Simulation summary

NH2/NH-terminated amorphous Si3N4 (4.3 NH2/nm², 4.3 NH/nm²), reaction [C5H7O2]* + MoOF4 → F* + [C5H7O2]MoOF3 at a full inhibitor layer of acetylacetone (enol) (bound by Hacac + NH2* → C5H7O2* + NH3; 3.4 per nm²), less one molecule per cell,, supercell area 1.16 nm², p_gas = 10 Pa
functional: transition-state theory on HSE06-D3(BJ)//r²SCAN+rVV10
remark: not checked against measurements; an unconfirmed saddle; its edge-sharing tetrahedra may be unusually reactive; one patch of a glass that a learned potential made; the slab has a lower form; with estimated vibrations
log10 of the net rate per site in s⁻¹ at 250 °C, ignoring competing reactions: -13.6
log10 of the net rate per site in s⁻¹ at 400 °C, ignoring competing reactions: -10.6
log10 of the net rate per site in s⁻¹ at 550 °C, ignoring competing reactions: -8.7

clean (0001) surface of ruthenium, reaction [C6H6N]* + Ru(cymene)(chd) → [C6H6N]Ru(cymene)* + chd (Ru(cymene)(chd) = (1,3-cyclohexadiene)(p-cymene)ruthenium) at a full inhibitor layer of aniline (bound by aniline → C6H6N* + ½ H2; 1.9 per nm²), supercell area 1.57 nm², p_gas = 10 Pa
functional: transition-state theory on r²SCAN+rVV10
remark: not checked against measurements; a spectator ligand has slipped on or left its metal; from a constrained structure, not a true saddle; with estimated vibrations
log10 of the net rate per site in s⁻¹ at 150 °C, ignoring competing reactions: -14.3
log10 of the net rate per site in s⁻¹ at 250 °C, ignoring competing reactions: -12.1
log10 of the net rate per site in s⁻¹ at 350 °C, ignoring competing reactions: -10.6

clean (110) surface of tungsten, reaction Hf(OtBu)4 → C16H35HfO4* + H* (by C-H scission; Hf(OtBu)4 = tetrakis(tert-butoxo)hafnium) at a full inhibitor layer of 3-hexyne (bound by hexyne → C6H9* + ½ H2; 3.4 per nm²), less one molecule per cell,, supercell area 1.48 nm², p_gas = 10 Pa
functional: transition-state theory on rev-vdW-DF2//r²SCAN+rVV10
remark: not checked against measurements; an unconfirmed saddle; assumes that the H is carried off; its electronic state is in doubt; with estimated vibrations
log10 of the net rate per site in s⁻¹ at 150 °C, ignoring competing reactions: -8.6
log10 of the net rate per site in s⁻¹ at 250 °C, ignoring competing reactions: -8.4
log10 of the net rate per site in s⁻¹ at 350 °C, ignoring competing reactions: -8.2

amorphous SiO2 with 4.1 OH per nm², reaction O-H* + benzaldehyde → O-(benzaldehyde·H)*, 1.45 nm² cell, gas at 10 Pa
functional: transition-state theory on r²SCAN+rVV10
remark: this method missed its lab check on sticking probabilities; one patch of a glass that a learned potential made; the product can fall back, so it assumes a further step that takes 1 s; the slab has a lower form
log10 of the net rate per site in s⁻¹ at 150 °C, ignoring competing reactions: -6.3
log10 of the net rate per site in s⁻¹ at 250 °C, ignoring competing reactions: -7.5
log10 of the net rate per site in s⁻¹ at 350 °C, ignoring competing reactions: -8.7
log10 of the net rate per site in s⁻¹ at 450 °C, ignoring competing reactions: -9.6

OH-terminated amorphous HfO2 (6.7 OH nm⁻²), reaction O-H* + Hf(NMe2)4 → O-Hf(NMe2)3* + HNMe2 (Hf(NMe2)4 = tetrakis(dimethylamido)hafnium) at a full inhibitor layer of hexanethiol (bound by HexSH + OH* → C6H13S* + H2O; 4.2 per nm²), less one molecule per cell,, supercell area 1.19 nm², p_gas = 10 Pa
functional: transition-state theory on rev-vdW-DF2//r²SCAN+rVV10
remark: not checked against measurements; an unconfirmed saddle; one patch of a glass that a learned potential made; the separated products may be too high; with estimated vibrations
log10 of the net rate per site in s⁻¹ at 150 °C, ignoring competing reactions: -16.8
log10 of the net rate per site in s⁻¹ at 250 °C, ignoring competing reactions: -15.0
log10 of the net rate per site in s⁻¹ at 350 °C, ignoring competing reactions: -13.7

OH-terminated amorphous Al2O3 (7.2 OH nm⁻²), reaction Mo(CO)6 → Mo(CO)5* + CO at a full inhibitor layer of 2,2,6,6-tetramethyl-3,5-heptanedione (enol) (bound by Hthd + OH* → C11H19O2* + H2O; 1.8 per nm²), less one molecule per cell,, supercell area 1.11 nm², p_gas = 10 Pa
functional: transition-state theory on HSE06-D3(BJ)//r²SCAN+rVV10
remark: not checked against measurements; one patch of a glass that a learned potential made; the slab has a lower form; with estimated vibrations
log10 of the net rate per site in s⁻¹ at 150 °C, ignoring competing reactions: -6.9
log10 of the net rate per site in s⁻¹ at 250 °C, ignoring competing reactions: -5.7
log10 of the net rate per site in s⁻¹ at 350 °C, ignoring competing reactions: -4.9